{"formula": "reduced-density amorphous InGaZnO4 (ρ = 5.53 g cm⁻³)", "case": "24 In atoms, defect-free, quenched sample 6", "xc": "DFT-r2SCAN", "remark": "such values missed their lab check, which had only other elements; a learned potential made the glass", "mean size of the quadrupole coupling C_Q of ¹¹⁵In (over all) [MHz]": 197, "mean size of the quadrupole coupling C_Q of ¹¹⁵In (over the 3 bonded to 4 O) [MHz]": 167, "mean size of the quadrupole coupling C_Q of ¹¹⁵In (over the 11 bonded to 5 O) [MHz]": 209, "mean size of the quadrupole coupling C_Q of ¹¹⁵In (over the 10 bonded to 6 O) [MHz]": 194}